Calculated properties

Within DFT-r2SCAN, a Mo interstitial defect (Mo_{i}) in tetragonal O2 Zr1 (space group P42/nmc) (remark: the spin is unsure; a lower state may be missing; this charge state isn't settled) is found to have a local moment on the Mo atom (charge +5, in its PAW sphere) of 0.64 μB and a local moment on the Mo atom (charge +3, in its PAW sphere) of 0.67 μB.

Within DFT-r2SCAN, a Mo interstitial defect (Mo_{i}) in wurtzite ZnO (remark: the spin is unsure; a lower state may be missing; the guest may have taken a host atom's site; this charge state isn't settled) is found to have a local moment on the Mo atom (charge +5, in its PAW sphere) of 0.81 μB and a local moment on the Mo atom (charge +4, in its PAW sphere) of 1.61 μB.